{"compound": "reaction Al(N(CH3)2)(Cp)* → Al(Cp)* + N(CH3)2* on Al-terminated D023-ZrAl3(110)", "method": "rev-vdW-DF2", "stretched Al-N bond length in the TS geometry (bond breaking) [angstrom]": 3.06, "abs(ν_imag) at the TS, rigid slab [cm^-1]": 54, "Bader charge on the adsorbate in the transition state (net) [e]": -0.76, "ΔZPE‡ (forward) [eV]": -0.03}